DFT results

r2SCAN gives NaZn6Mo16TcO56 (P1) (remark: the magnetic order is undecided) a magnetic moment per atom of 0.05 μB per atom.
r²SCAN+rVV10 predicts that the (21-30) surface of CaTe (P63/mmc) has a specific surface energy of 0.42 J/m².
r2SCAN predicts that a helium interstitial in Lu2ReRu3 (P6_3/mmc) has a change in total magnetization of the cell upon insertion of one He atom of 0.00 μB.
r2SCAN gives Nd5NSe4 (C2/m) an E_f of -1.98 eV atom⁻¹.
r²SCAN+rVV10 gives Tl2WO4 (Fddd) a cell volume per atom of 20.1 Å³ per atom.
r2SCAN gives Hf12Si13 (Pmmn) an elastic shear modulus of 103 GPa and a Young's modulus of 253 GPa.
r2SCAN gives the Ac2Ti3O9 (10-10) surface (P-3m1) a specific surface energy of 1.06 J/m².
r²SCAN+rVV10 predicts that Bi2Se2S (Pnma) has an E_f of -0.43 eV atom⁻¹.